nitrided SiO2 on the polar faces of 4H-SiC, Si atom (bonded to 4 O at 1.60 to 1.63 Å; 4.9 Å into the amorphous SiO2 from the interface at the Si face (0001) of 4H-SiC) in a stack by HSE06 (remark: one small model of the interface) => intrinsic-atomic-orbital (IAO) charge of Si (ground state) 1.83 e
N-incorporated SiO<sub>2</sub> on Si(001), Si atom (bonded to 1 H at 1.63 Å, 1 O at 1.64 Å and 2 Si at 2.33 Å; bonded to the added H; 1.3 Å into the Si from the interface) at a regular Si-Si bond with added H (charge +1; 1.2 Å into the Si from the interface) in a stack by HSE06 (remark: one small model of the interface) => intrinsic-atomic-orbital (IAO) charge of Si (ground state) 0.76 e
HfO2/SiO2 on Si(001) (model 2), Si atom (bonded to 1 O at 1.72 Å and 2 Si at 2.40 Å; 0.0 Å from the defect's centre; 0.2 Å into the Si from the Si/SiO2 interface at the channel's upper face) at a Si dangling bond (backed by two Si and one O) (charge -1; 0.2 Å into the Si from the Si/SiO2 interface at the channel's upper face) in a stack by HSE06 (remark: one small model of the interface) => intrinsic-atomic-orbital (IAO) charge of Si (ground state) 0.17 e